crystal	space group	theory	remark	result
hexagonal ordered PdZn2Ga0.5Al0.5	P-6m2, no. 187	r2SCAN	metallic, and in good metals electrons carry most of the heat	bulk over shear modulus 2.53; longitudinal sound speed 4.85 km/s; transverse sound speed 2.47 km/s; mean sound speed 2.77 km/s; Debye temperature 332 K; minimum lattice thermal conductivity 0.88 W/(m K)
triclinic C18H18N2	P-1, no. 2	r²SCAN+rVV10	-	elastic constant (C44) 6.2 GPa; elastic constant (C55) 8.7 GPa; elastic constant (C66) 11.5 GPa; elastic constant (C14) -0.3 GPa; elastic constant (C15) -2.8 GPa; elastic constant (C16) 2.4 GPa
tetragonal Fe2CoRh	P4/mmm, no. 123	r2SCAN	-	resistivity times mean free path along worst axis 9.86 ×10⁻¹⁶ Ω m²; spin polarisation of current 63 %
monoclinic VAsO2Br	P21/m, no. 11	r²SCAN+U	-	distance to the next valence band of its spin 0.12 eV